DFT results

Cs₃Ba₂Nb₂O₈ (cesium barium niobium oxide) (space group Cmcm, orthorhombic) / r2SCAN+rVV10 / density: 4.83 g/cm³ / cohesive energy: 5.57 eV/atom
KAlHfSiN4 (space group P21/m) / r2SCAN+rVV10 / shear modulus: 105 GPa / Young's modulus: 258 GPa
NbGe₂ (niobium germanide) (space group Fddd, orthorhombic) / r2SCAN / bulk modulus: 147 GPa
Ca₃YS₄ (calcium yttrium sulfide) (space group Pmmm, orthorhombic), neutral V_S / r2SCAN with the RPA's correction / energy of a vacancy of S with the RPA's correction: 5.26 eV
Ba7I2F12 (space group P-6) / r2SCAN / electronic permittivity by r2SCAN: 2.82
Nb₃VO₁₀ (niobium vanadium oxide) (space group C2/c, monoclinic) / r2SCAN / share of the equilibrium shape on its main form of face: 39 % / flatness of the equilibrium shape: 2.11 / sphericity of the equilibrium shape: 0.79
In₂LiAsSe₂ (space group I4̄m2, tetragonal), (001) slab / r2SCAN+rVV10 (remark: may be polar) / surface energy: 1.0 J/m2
Ba₄Pd₂SnO₈ (barium palladium tin oxide) (space group Immm, orthorhombic), (001) slab, slab: large / the study of adsorption in HSE06 (starting from r2SCAN's structures) / adsorption energy of CO by HSE06: -0.51 eV
Ba₃Si₄Se (space group R3c, rhombohedral) / r2SCAN / density: 3.92 g/cm³ / energy above competing phases: 63 meV/atom / cohesive energy: 4.30 eV/atom
SiC (space group P6₃, hexagonal) / r2SCAN, without spin-orbit coupling, over all directions / electron effective mass: 0.38 m_e [experiment: SiC (alpha, wurtzite, P63mc): electron mass = 0.6 m_e (300 K)]
W7Mo4Tc2Pb (space group Cmcm) / r2SCAN+rVV10 / volume: 16 Å³/atom
Ca-Ag-Al compound CaAg₅Al₇ (space group Imm2, orthorhombic) / r2SCAN / spin polarisation of the current, negative for the minority spin: 0.00 % / lowest plasma frequency of any direction: 4.49 eV / highest plasma frequency of any direction: 5.16 eV / resistivity times mean free path: 18.3 10⁻¹⁶ Ω m² / resistivity times mean free path, along the best axis: 16.1 10⁻¹⁶ Ω m² / resistivity times mean free path, along the worst axis: 20.9 10⁻¹⁶ Ω m²
Zr-In compound Zr₃In (space group Pm3̄n, cubic), (310) slab / r2SCAN / surface energy: 1.8 J/m2
cubic SnBaO₃ / a fit to the RPA's screening (on r2SCAN's bands) / inverse range of the screening: 1.43 Å⁻¹
Bi₃InS₆ (bismuth indium sulfide) (space group R3m, rhombohedral) / HSE06 / computed band gap: 1.5 eV
Ti₃Al₇Si₂ (titanium aluminum silicide) (space group Immm, orthorhombic) / r2SCAN / shear modulus: 101 GPa / Young's modulus: 237 GPa